DFT results

We ran r2SCAN+rVV10 on Pb-doped tetragonal (P42/nmc) HfO2 with Pb on 3.12% of cation sites and compensating vacancies on 1.56% of O sites (fully relaxed, single Hf31PbO63 SQS) (remark: the tetragonal cell is distorted, and is tetragonal only on average) and found that its volume per cation is 33.27 Å3. We ran r2SCAN+rVV10 on wurtzite GaN with 8.33% La on the cation sublattice ((0001) film, in-plane biaxial strain -2%, a single quasi-random Ga44La4N48 configuration) and found that its volume per cation is 23.33 Å3, its c-to-a ratio is 1.670, its mean wurtzite internal parameter u is 0.3728 and its mean in-plane stress (tensile positive) is -7.9 GPa. We ran r2SCAN+rVV10 on polar orthorhombic HfO2 (space group Pca2_1) with 6.25% of the cations replaced by Gd and 6.25% by Nb (zero external stress, single Hf28Gd2Nb2O64 SQS cell, concerted ferroelectric switching via tetragonal geometry) (remark: 4f levels left out) and found that its VTS per cation is 33.55 Å3 and its theoretical electronic band gap (at the transition state) is 3.7 eV. When antipolar orthorhombic (Pbca) Hf0.5Zr0.5O2 with La on 6.25% of the cation sites and F on 3.12% of the anion sites (stress-free, one quasi-random Hf15Zr15La2O62F2 cell) is calculated with r2SCAN+rVV10, the volume per cation is 34.08 Å3.